Calculated properties

MgHfPt14 (P4/mmm), neutral B interstitial, 32-atom cell | r2SCAN+D3(BJ)-ATM | density of states within about 0.4 eV of the Fermi level 0.916 states/eV per atom
La3Ag3Zn8 (C2/m, #12), Hf_La (site 1 of 2), 1/6 substitution | DFT (LDA) | density of states within about 0.4 eV of the Fermi level 0.597 states/eV per atom
Bi3SeS3 (P21/m) | DFT-HSE06 (remark: doubtful) | density of states within about 0.4 eV of the Fermi level 0.190 states/eV per atom
NbPd14Zn (P4/mmm), neutral Pd vacancy (site 4 of 5), 32-atom cell | r2SCAN+D3(BJ)-ATM | density of states within about 0.4 eV of the Fermi level 0.888 states/eV per atom
LaZr4Se8 (R-3m, #166) | DFT (LDA) | density of states within about 0.4 eV of the Fermi level 0.444 states/eV per atom
AuAg14Zn (Amm2, #38), neutral Au_Ag (site 6 of 7), 32 atoms per supercell | DFT-r2SCAN | density of states within about 0.4 eV of the Fermi level 0.243 states/eV per atom
Nb2MoCu (P4/mmm, #123), neutral Cu_Nb, 32 atoms per supercell | HISS | density of states within about 0.4 eV of the Fermi level 0.567 states/eV per atom
ScTaGa (P4/nmm, #129), Si_Ga, 1/8 substitution | DFT-r2SCAN | density of states within about 0.4 eV of the Fermi level 0.579 states/eV per atom
Mg2TiIn3S8 (R-3m, #166) | r2SCAN-L | density of states within about 0.4 eV of the Fermi level 0.156 states/eV per atom | spin polarisation near the Fermi level 84.85 % | largest spin moment on one atom 0.799 μB
Y2Pt4NiAl3 (P-4m2), neutral Pt vacancy (site 3 of 3), 30-atom cell | DFT-r2SCAN | density of states within about 0.4 eV of the Fermi level 0.487 states/eV per atom
Ba2Bi (I4/mmm), neutral Bi vacancy, 30-atom cell | DFT-r2SCAN | density of states within about 0.4 eV of the Fermi level 0.734 states/eV per atom
WAl5 (P6322, #182), Si_W, 1/8 substitution | DFT-r2SCAN | density of states within about 0.4 eV of the Fermi level 0.292 states/eV per atom
full-Heusler ScAu2Al, Pb_Al, 1/8 substitution | r2SCAN+rVV10 | density of states within about 0.4 eV of the Fermi level 0.363 states/eV per atom
La2Pd2In (P4/mbm, #127), Ag_Pd, 1/12 substitution | DFT-r2SCAN | density of states within about 0.4 eV of the Fermi level 0.634 states/eV per atom
Pb5Se5S (C2/m, #12) | optB88-vdW | density of states within about 0.4 eV of the Fermi level 0.612 states/eV per atom
La4AgGa (P4/mcc, #124), neutral Ga_La, 24 atoms per supercell | r2SCAN+D3(BJ)-ATM+SOC | density of states within about 0.4 eV of the Fermi level 1.101 states/eV per atom
Ba2IrPtGe (P4/nmm, #129), Ga_Ge, doped with 25% gallium | DFT-PBEsol | density of states within about 0.4 eV of the Fermi level 0.360 states/eV per atom
V2CrRh5 (Amm2, #38) | DFT-r2SCAN (remark: not the ground state) | density of states within about 0.4 eV of the Fermi level 0.764 states/eV per atom | spin polarisation near the Fermi level -5.23 % | shear modulus (Hill average) 114.4 GPa | Young's modulus (Hill average) 296.9 GPa | energy of mixing from Cr3Rh5 and V3Rh5 in the Amm2 structure -60.48 meV/atom | Poisson's ratio (Hill average) 0.298
Mo3Ir (Pm-3n, #223) | DFT-PBEsol | density of states within about 0.4 eV of the Fermi level 1.088 states/eV per atom
CrMn2Pt (P4/mmm) | DFT (LDA) (remark: doubtful) | density of states within about 0.4 eV of the Fermi level 1.052 states/eV per atom | spin polarisation near the Fermi level -18.32 % | largest spin moment on one atom 1.544 μB
YCu2O4 (I41/a) | HLE17 | density of states within about 0.4 eV of the Fermi level 0.260 states/eV per atom | spin polarisation near the Fermi level 69.14 % | largest spin moment on one atom 0.275 μB
Si3CSn2 (Cm, #8), neutral V_Si (site 3 of 3), 36 atoms per supercell | DFT-HSE06 | density of states within about 0.4 eV of the Fermi level 0.162 states/eV per atom
Zr4InN2 (Cmcm), Zn substituting for In, 1 in 4 | HISS | density of states within about 0.4 eV of the Fermi level 0.284 states/eV per atom
V2W3N5 (Cm), neutral O interstitial, 30-atom cell | DFT-HSE06 | density of states within about 0.4 eV of the Fermi level 0.345 states/eV per atom